DFT results

Crystal & Space group & Case & Functional & Remark & Result \\
\hline
Rh₂B(010) slab & Pnma & 5.7 Å thick layer & WC & - & density of states within about 0.2 eV of the Fermi level 1.118 states/eV per atom \\
chalcopyrite silver aluminum diselenide & I4̄2d & - & MACE-MPA-0+D3(BJ) (machine-learned potential) & - & elastic constant C11 76.26 GPa; elastic constant C12 54.86 GPa; elastic constant C13 50.65 GPa; elastic constant C33 60.50 GPa; elastic constant C44 -0.42 GPa \\
BaNiCu₂ & R3̄m & - & BLYP & - & density of states within about 0.2 eV of the Fermi level 0.572 states/eV per atom; mean Fermi velocity 4.534 10⁵ m/s \\
Ba₂TaS₂Se₂(001) slab & I4/mmm & 16.1 Å thick layer & r²SCAN+SOC & doubtful: it includes the strain energy of another functional's geometry & surface energy 0.28 J/m² \\